DFT results

Ba2Ca3Sn4 in P21/c, no. 14 by r2SCAN -> mean Bader basin volume (Ba) 31.1 Å³, mean Bader basin volume (Ca) 16.8 Å³, mean Bader basin volume (Sn) 50.3 Å³
Ni6CuGa5 in Cmmm, no. 65 by r2SCAN -> mean Bader basin volume (Ni) 11.9 Å³, mean Bader basin volume (Cu) 11.3 Å³, mean Bader basin volume (Ga) 11.7 Å³
CsKGeTeS2 in C2/m, no. 12 by r²SCAN+rVV10 -> mean Bader basin volume (Cs) 38.8 Å³, mean Bader basin volume (K) 23.4 Å³, mean Bader basin volume (Ge) 15.4 Å³, mean Bader basin volume (Te) 52.6 Å³, mean Bader basin volume (S) 36.2 Å³
MgCoF5 in P21/c, no. 14 by r²SCAN+U -> mean Bader basin volume (Mg) 4.7 Å³, mean Bader basin volume (Co) 7.3 Å³, mean Bader basin volume (F) 14.1 Å³